Compound & System & Theory & Remark & Result \\
\hline
Hf on Mo's site beside a vacancy of Se in free-standing monolayer 2H-MoSe2 & - & r2SCAN+rVV10 & such values missed their lab check & E(0/+) - E_VBM -0.20 eV; donor ionization energy (0/+) 1.77 eV; ε(+1/0) vs. vacuum -5.78 eV; acceptor ionization energy (−/0) 0.60 eV; E_CBM - E(−/0) 0.97 eV; ε(0/-1) vs. vacuum -4.98 eV \\
beta-Si3N4 & C in an interstitial position, total magnetic moment 1 μB for q = +3 and 0 μB for q = +2, metastable configuration at q = +2 & HSE06 & - & E(2+/3+) - E_VBM 0.57 eV; E_CBM - E(2+/3+) 5.19 eV \\